Computed values

AlSb (space group F$\bar{4}$3m), magnesium-on-aluminum substitution (MgAl), q = -1, defect density 1×10²⁰ cm⁻³, without phonon-carrier scattering by PBEsol (partly with r2SCAN force constants) + T-matrix and Boltzmann transport (remark: the same calculation in r2SCAN missed its lab check on dopants that give free carriers; the defect's scattering is probably a little low) => lattice thermal conductivity κ$_L$ at 200 K 38.0 W/m·K, lattice thermal conductivity κ$_L$ at 400 K 19.9 W/m·K, lattice thermal conductivity κ$_L$ at 600 K 13.3 W/m·K
wurtzite AlN, interstitial phosphorus ($\mathrm{P_{i}}$), charge state -1, free-carrier scattering neglected, defect concentration 1 × 10²⁰ cm⁻³, directionally averaged by PBEsol (partly with r2SCAN force constants) + T-matrix and Boltzmann transport (remark: the same calculation in r2SCAN missed its lab check on dopants that give free carriers; the defect's scattering is probably a little low) => lattice thermal conductivity κ$_L$ at 200 K 102 W/m·K, lattice thermal conductivity κ$_L$ at 400 K 69.0 W/m·K, lattice thermal conductivity κ$_L$ at 600 K 53.6 W/m·K
alpha-Al$_2$O$_3$, lithium-on-aluminum substitution (LiAl), charge state -2, free-carrier scattering neglected, defect concentration 1 × 10²⁰ cm⁻³, directionally averaged by r2SCAN + T-matrix and Boltzmann transport (remark: this method missed its lab check on dopants that give free carriers; the defect's scattering is probably a little low) => lattice thermal conductivity κ$_L$ at 200 K 64.8 W/m·K, lattice thermal conductivity κ$_L$ at 400 K 24.9 W/m·K, lattice thermal conductivity κ$_L$ at 600 K 16.2 W/m·K
diamond cubic Si (space group Fd$\bar{3}$m), vanadium on a lattice site, q = -1, S = 2/2, without phonon–carrier scattering, n$_{def}$ = 1×10²⁰ cm⁻³ by PBEsol (partly with r2SCAN force constants) + T-matrix and Boltzmann transport (remark: the same calculation in r2SCAN missed its lab check on dopants that give free carriers; leaves out scattering by the defect's spin or reorientation; from a small supercell, whose images affect the defect strongly) => lattice thermal conductivity κ$_L$ at 200 K 99.5 W/m·K, lattice thermal conductivity κ$_L$ at 400 K 52.1 W/m·K, lattice thermal conductivity κ$_L$ at 600 K 36.0 W/m·K
monoclinic HfO$_2$ (space group P2$_1$/c), sulfur-on-oxygen substitution (SO), threefold-coordinated O site, neutral charge state, S relaxed off-site, defect concentration 1 × 10²⁰ cm⁻³, directionally averaged by HSE06 (partly with r2SCAN force constants) + T-matrix and Boltzmann transport (remark: the same calculation in r2SCAN missed its lab check; the host's anharmonic force constants fit less well than usual) => lattice thermal conductivity κ$_L$ at 200 K 16.4 W/m·K, lattice thermal conductivity κ$_L$ at 400 K 8.42 W/m·K, lattice thermal conductivity κ$_L$ at 600 K 5.87 W/m·K
ZnInGaO$_4$ (space group R3m), germanium-on-indium substitution (GeIn), orientationally averaged, ordered configuration, 1×10²⁰ cm⁻³ defects in the +1 charge state, without scattering by free carriers by PBEsol (partly with r2SCAN force constants) + T-matrix and Boltzmann transport (remark: the same calculation in r2SCAN missed its lab check on dopants that give free carriers; the defect's scattering is probably a little low; the real, disordered material conducts heat much less well) => lattice thermal conductivity κ$_L$ at 200 K 36.1 W/m·K, lattice thermal conductivity κ$_L$ at 400 K 15.3 W/m·K, lattice thermal conductivity κ$_L$ at 600 K 9.63 W/m·K
diamond-cubic Ge by HSE06 (partly with r2SCAN force constants) + Boltzmann transport (3- and 4-phonon and isotope scattering) (remark: only informally compared with measurements) => lattice thermal conductivity κ$_L$ at 200 K 104 W/m·K, lattice thermal conductivity κ$_L$ at room temperature 66.5 W/m·K, lattice thermal conductivity κ$_L$ at 400 K 48.5 W/m·K, lattice thermal conductivity κ$_L$ at 600 K 30.9 W/m·K [expt.: thermal conductivity 60 W/(m K) (bulk)]
4H-SiC, molybdenum-on-carbon substitution (MoC), 4H phase, hexagonal carbon site, charge state 0, Mo displaced on relaxation as in a vacancy-interstitial pair, defect density 1e20 cm^-3, averaged over crystal directions by PBEsol (partly with r2SCAN force constants) + T-matrix and Boltzmann transport (remark: the same calculation in r2SCAN missed its lab check; from a small supercell, whose images affect the defect strongly) => lattice thermal conductivity κ$_L$ at 200 K 203 W/m·K, lattice thermal conductivity κ$_L$ at 400 K 97.1 W/m·K, lattice thermal conductivity κ$_L$ at 600 K 69.0 W/m·K
rutile SnO$_2$, germanium-on-tin substitution (GeSn), charge state 0, defect concentration 1×10²⁰ cm⁻³, orientational average by r2SCAN + T-matrix and Boltzmann transport (remark: this method missed its lab check) => lattice thermal conductivity κ$_L$ at 200 K 68.5 W/m·K, lattice thermal conductivity κ$_L$ at 400 K 30.8 W/m·K, lattice thermal conductivity κ$_L$ at 600 K 19.8 W/m·K
zinc-blende BP, boron vacancies, q = -3, defect density 1×10²⁰ cm⁻³, without phonon-carrier scattering by r2SCAN + T-matrix and Boltzmann transport (remark: this method missed its lab check on dopants that give free carriers; a lower structure may have been missed; this charge state may not be the stable one) => lattice thermal conductivity κ$_L$ at 200 K 265 W/m·K, lattice thermal conductivity κ$_L$ at 400 K 127 W/m·K, lattice thermal conductivity κ$_L$ at 600 K 91.8 W/m·K
zinc-blende AlAs (space group F$\bar{4}$3m), molybdenum-on-aluminum substitution (MoAl), q = +1, S = 2/2, without phonon–carrier scattering, n$_{def}$ = 1×10²⁰ cm⁻³ by HSE06 (partly with r2SCAN force constants) + T-matrix and Boltzmann transport (remark: the same calculation in r2SCAN missed its lab check on dopants that give free carriers; the defect's scattering is probably a little low; leaves out scattering by the defect's spin or reorientation) => lattice thermal conductivity κ$_L$ at 200 K 55.3 W/m·K, lattice thermal conductivity κ$_L$ at 400 K 32.3 W/m·K, lattice thermal conductivity κ$_L$ at 600 K 23.2 W/m·K
cubic GaAs, cadmium-on-gallium substitution (CdGa), q = -1, defect density 1×10²⁰ cm⁻³, without phonon-carrier scattering by PBEsol (partly with r2SCAN force constants) + T-matrix and Boltzmann transport (remark: the same calculation in r2SCAN missed its lab check on dopants that give free carriers; the defect's scattering is probably a little low) => lattice thermal conductivity κ$_L$ at 200 K 34.4 W/m·K, lattice thermal conductivity κ$_L$ at 400 K 18.0 W/m·K, lattice thermal conductivity κ$_L$ at 600 K 12.2 W/m·K
MgO (space group Fm-3m), interstitial Fe, charge +2, 4 unpaired electrons, no free-carrier scattering, 1e20 defects/cm³ by r2SCAN + T-matrix and Boltzmann transport (remark: this method missed its lab check on dopants that give free carriers; the defect's scattering is probably a little low; leaves out scattering by the defect's spin or reorientation; rough, as an atom is too loosely held to be harmonic) => lattice thermal conductivity κ$_L$ at 200 K 39.6 W/m·K, lattice thermal conductivity κ$_L$ at 400 K 25.2 W/m·K, lattice thermal conductivity κ$_L$ at 600 K 18.0 W/m·K
bixbyite In$_2$O$_3$, platinum-on-indium substitution (PtIn), In site with S$_6$ symmetry, charge state +1, free-carrier scattering neglected, defect concentration 1 × 10²⁰ cm⁻³ by HSE06 (partly with r2SCAN force constants) + T-matrix and Boltzmann transport (remark: the same calculation in r2SCAN missed its lab check on dopants that give free carriers; the defect's scattering is probably a little low) => lattice thermal conductivity κ$_L$ at 200 K 20.0 W/m·K, lattice thermal conductivity κ$_L$ at 400 K 8.89 W/m·K, lattice thermal conductivity κ$_L$ at 600 K 6.03 W/m·K
wurtzite ZnO (space group P6$_3$mc), oxygen vacancies, charge state +2, free-carrier scattering neglected, defect concentration 1 × 10²⁰ cm⁻³, directionally averaged by r2SCAN + T-matrix and Boltzmann transport (remark: this method missed its lab check on dopants that give free carriers; the defect's scattering is probably a little low; a lower structure may have been missed; this charge state may not be the stable one) => lattice thermal conductivity κ$_L$ at 200 K 38.7 W/m·K, lattice thermal conductivity κ$_L$ at 400 K 21.2 W/m·K, lattice thermal conductivity κ$_L$ at 600 K 14.4 W/m·K
wurtzite GaN, ruthenium-on-gallium substitution (RuGa), charge state +1, free-carrier scattering neglected, defect concentration 1 × 10²⁰ cm⁻³, directionally averaged by HSE06 (partly with r2SCAN force constants) + T-matrix and Boltzmann transport (remark: the same calculation in r2SCAN missed its lab check on dopants that give free carriers; the defect's scattering is probably a little low; from a small supercell, whose images affect the defect strongly) => lattice thermal conductivity κ$_L$ at 200 K 229 W/m·K, lattice thermal conductivity κ$_L$ at 400 K 113 W/m·K, lattice thermal conductivity κ$_L$ at 600 K 77.7 W/m·K